Simulation summary

| crystal | space group | system | lab value | theory | remark | work function φ [eV] |
|---|---|---|---|---|---|---|
| (0001) trigonal Te surface | - | 21.8 Å film | Te (A8, P3121): work function = 4.73 eV (thermionic) | HSEsol | - | 4.92 |
| W | Im-3m | (311) surface, 6.7 Å film | work function = 4.5 eV (bcc, single crystal, (311) face, probe-hole field emission microscopy) | PBE | - | 4.18 |
| NbO2 | - | two-dimensional crystal, under +1% of biaxial strain in its plane | - | r2SCAN | - | 7.16 |
| (100) TiFe3Co2 surface | Cmmm, #65 | 4.0 Å film | - | PBE | doubtful | 4.50 |